Simulation summary

Li$_2$Ni$_2$PdO$_6$ [C2/m]
functional: r2SCAN+U
Ni NQCC (absolute value): 15.9 MHz
highest nuclear quadrupole resonance frequency of nickel: 8.04 MHz

Ca$_8$Bi$_5$As [I-4]
functional: r2SCAN+rVV10
main component V$_{zz}$ of the EFG tensor at As: 4.44 ×10²¹ V/m²
asymmetry parameter of the electric field gradient at As: 0.00
As NQCC (absolute value): 33.4 MHz
highest nuclear quadrupole resonance frequency of arsenic: 16.7 MHz

monoclinic MoHoSr₂O₆ [No. 14]
functional: r2SCAN+U
bulk modulus B: 150 GPa

Mn$_3$Ni$_{12}$Sb [P4/mmm]
functional: r2SCAN
main component V$_{zz}$ of the EFG tensor at Sb: 3.93 ×10²¹ V/m²
asymmetry parameter of the electric field gradient at Sb: 0.00
Sb NQCC (absolute value): 51.6 MHz
highest nuclear quadrupole resonance frequency of antimony: 15.5 MHz